Zn4(P2S6)3 in C2/m, No. 12, electrons in the conduction band / HSE06 with spin–orbit coupling / Seebeck coefficient S at room temperature and doping concentration 1e+18 cm⁻³ -624 μV K⁻¹ / Seebeck coefficient S at room temperature and doping concentration 1e+19 cm⁻³ -425 μV K⁻¹ / Seebeck coefficient S at room temperature and doping concentration 1e+20 cm⁻³ -227 μV K⁻¹ / Seebeck coefficient S at room temperature and doping concentration 1e+21 cm⁻³ -36 μV K⁻¹
PtIn6Si2O9 in Fm-3m, No. 225 / r2SCAN / average frequency weighted by the Pt partial VDOS 148 cm^-1 / average frequency weighted by the In partial VDOS 138 cm^-1 / average frequency weighted by the Si partial VDOS 570 cm^-1 / average frequency weighted by the O partial VDOS 441 cm^-1
C7H7CoNO6 in C2/c, No. 15 / r²SCAN+rVV10 (remark: without LO-TO splitting) / highest Γ-point phonon frequency 3441 cm^-1
SrCu2(BO3)2 in I-42m, No. 121 / r²SCAN and HSE06 / largest thickness-shear coupling k² 0.1 % / maximum effective transverse piezoelectric coefficient e31,f 0.04 C m⁻² / energy harvesting figure of merit in the optimum orientation 0 GPa